Simulation summary

LiNbMoB6 (P63/mmc); r2SCAN; magnetic moment 0.00 μB per atom
Mg<sub>2</sub>NiP<sub>2</sub> (Immm); r2SCAN+rVV10; magnetic moment 0.00 μB per atom
Au7Sb4 (P-1); the learned potential PET-MAD, at its own relaxed structure and not DFT's; V<sub>0</sub> (MLIP-relaxed structure) 22.40 Å3/atom; formation energy from a machine learning potential at its own optimized geometries 0.041 eV per atom; formation energy with respect to competing phases, with relaxations and energies from the same ML interatomic potential 70 meV per atom
BaReO3 (P63/mmc), (21-30) surface; r2SCAN; γ<sub>surf</sub> 1.30 J m-2
Ag<sub>2</sub>Ta<sub>2</sub>Se<sub>5</sub> (P2<sub>1</sub>/m); r2SCAN+rVV10; E<sub>form</sub> -0.65 eV per atom
LaGaTcO<sub>5</sub> (Pbam); r2SCAN; bulk modulus 176 GPa
AlLi6Cl9 (P-31m, No. 162); r2SCAN+rVV10; rigidity modulus 21 GPa; Young's modulus 52 GPa
GeReO<sub>4</sub> (C2/m); r2SCAN; ρ<sub>calc</sub> 8.83 g/cm3; energy relative to competing phases 64 meV per atom; atomization energy per atom 5.46 eV per atom
Bi<sub>4</sub>As<sub>2</sub>S<sub>3</sub> (P-3m1); HSE06+D3; ρ<sub>calc</sub> 7.86 g/cm3
Cs2KCr3H12 (R-3m); r2SCAN; ρ<sub>calc</sub> 3.25 g/cm3; energy relative to competing phases 15 meV per atom; atomization energy per atom 2.43 eV per atom
Fr<sub>6</sub>Te<sub>2</sub>S (Pnma); r2SCAN+rVV10; bulk modulus 13 GPa
NiFeN (P4/mmm); r2SCAN (remark: the magnetic order is undecided); magnetic moment 0.96 μB per atom
CO<sub>2</sub> (Pa-3); diffusion Monte Carlo on cohesion (with LDA's fixed nodes, against r2SCAN+rVV10); diffusion Monte Carlo correction to the cohesive energy -0.10 eV per atom
Ti<sub>3</sub>Mn<sub>4</sub>Al (P4/mmm); r2SCAN; largest site-resolved magnetic moment 2.67 μ_B; magnetization 0.65 T; magnitude of the spin polarisation of the Fermi-level density of states 51 %
MoTcBr7 (P-1); r2SCAN+rVV10; ρ<sub>calc</sub> 4.86 g/cm3; energy relative to competing phases 8 meV per atom; atomization energy per atom 3.21 eV per atom
Sr<sub>3</sub>P<sub>2</sub> (Immm); the learned potential PET-MAD, at its own relaxed structure and not DFT's; V<sub>0</sub> (MLIP-relaxed structure) 38.07 Å3/atom; formation energy from a machine learning potential at its own optimized geometries -1.198 eV per atom; formation energy with respect to competing phases, with relaxations and energies from the same ML interatomic potential 89 meV per atom; vs experiment: Sr3P2 (phase not stated): formation enthalpy -152 kcal/mol (298 K)